Simulation summary

compound  symmetry  system  method  result
α-Al2O3  R-3c  F on O's site next to Zn on Al's site, charge +1, spin 1/2, about C1 symmetry, nucleus: Al with 6 O at 1.83 to 1.99 Å, 1.91 Å from the atom with the most spin  r2SCAN on HSE06 geometries  aluminum-27 nuclear quadrupole coupling eQV_zz/h -2.55 MHz; ∫(ρ↑ − ρ↓) dV over the atom's Voronoi cell -0.006 electrons
aluminium nitride  -  zirconium–vacancy complex (ZrAl–VN), charge 0, spin 1, about Cs symmetry, nucleus: Al with 4 N at 1.87 to 1.90 Å, 5.31 Å from the atom with the most spin, mean of 2 alike  PBEsol on HSE06 geometries  aluminum-27 nuclear quadrupole coupling eQV_zz/h 1.80 MHz; ∫(ρ↑ − ρ↓) dV over the atom's Voronoi cell 0.007 electrons
monoclinic hafnium(IV) oxide  -  aluminum–copper complex (Al_{Hf}–Cu_{i}), charge +1, spin 1/2, about C1 symmetry, nucleus: Al with 5 O at 1.79 to 2.13 Å and 1 Cu at 2.49 Å, part of the defect, 2.49 Å from the atom with the most spin  r2SCAN on HSE06 geometries  aluminum-27 nuclear quadrupole coupling eQV_zz/h 6.20 MHz; ∫(ρ↑ − ρ↓) dV over the atom's Voronoi cell -0.004 electrons
tetragonal rutile tin(IV) oxide  -  aluminum–aluminum complex (AlSn–AlSn), charge -1, spin 1/2, about Cs symmetry, nucleus: Al with 6 O at 1.87 to 2.16 Å, part of the defect, 2.16 Å from the atom with the most spin  HSE06  aluminum-27 nuclear quadrupole coupling eQV_zz/h -3.92 MHz; quadrupole asymmetry parameter 0.70; ∫(ρ↑ − ρ↓) dV over the atom's Voronoi cell -0.007 electrons; integrated s spin density inside the atomic PAW sphere -0.001 electrons; atomic p spin population ρp (PAW sphere) -0.003 electrons; d-orbital spin population in the atom's PAW sphere -0.001 electrons